First-principles data

WZrSi2 (P21/m); HSE12s; density of states within about 0.2 eV of the Fermi level: 0.226 states/eV per atom
Cd5ZnSe2Te4 (#156); Stillinger-Weber (force field); shear modulus (Hill average): 22.82 GPa; Young's modulus (Hill average): 59.05 GPa; elastic constant C11: 82.10 GPa; elastic constant C12: 33.17 GPa; elastic constant C13: 29.50 GPa; elastic constant C33: 81.74 GPa
magnetite (ferrosoferric oxide), under uniaxial strain of +1.5% in the [001] direction; r2SCAN meta-GGA; net magnetic moment: 2.00 μB/atom; vs measured: unstrained Fe3O4 (inverse spinel, Fd-3m): saturation moment per atom 0.586 μB (low temperature)
ScTaP (scandium tantalum phosphide) (#129); MACE-MPA-0 (machine-learned potential) (remark: without LO-TO splitting); highest zone-center phonon frequency: 325 cm-1
Ti4PdAg (Cmmm); r2SCAN meta-GGA; lowest optical phonon at the zone centre (negative if imaginary): -27.70 cm⁻¹
ordered Sn0.25Si0.75 (#156), under biaxial strain of +0.75% in the (0001) plane; PET-OMAD-S (machine-learned potential); volume: 23.5 Å³/atom
BeCdO2 (beryllium cadmium oxide) (#122); r²SCAN+D3(BJ)-ATM; static dielectric constant: 11.4
YHfRuIr intermetallic (#139); r2SCAN meta-GGA; volume: 18.4 Å³/atom
La3AlS6 (lanthanum aluminum sulfide) (#156); r2SCAN meta-GGA; hole mass (harmonic mean over directions): 0.567 m_e
MgLuPt2Al2 intermetallic (#164), with the lattice vectors of MgLaPt2Al2; r²SCAN+rVV10; calculated band gap: 0.00 eV
TiReSSe3 (#156); rVV10; net magnetic moment: 0.09 μB/atom
HfPt2Cu intermetallic (#139); rSCAN (remark: doubtful: it includes the strain energy of another functional's geometry); formation energy: -0.94 eV/atom
Y2CoNiIn4 intermetallic (#38); r2SCAN meta-GGA; mean distance from Co to its 9 nearest neighbours: 2.805 Å
CrB-type tantalum monoboride, under uniaxial strain of -0.75% in the [001] direction; r2SCAN meta-GGA; density of states within about 0.2 eV of the Fermi level: 0.204 states/eV per atom; mean Fermi velocity: 6.763 10⁵ m/s; energy relative to the unstrained cell: 1.023 meV/atom; uniaxial stress, positive in tension: -3.756 GPa
Ba2ZnSeO6 (#225), under biaxial strain of -1.2% in the (001) plane; r²SCAN+D3(BJ); energy relative to the unstrained cell: 1.575 meV/atom; mean in-plane stress, positive in tension: -1.801 GPa
KAuO2 (Cmcm), -0.75% biaxial strain in the (001) plane; r2SCAN meta-GGA; energy relative to the unstrained cell: 0.472 meV/atom; mean in-plane stress, positive in tension: -0.537 GPa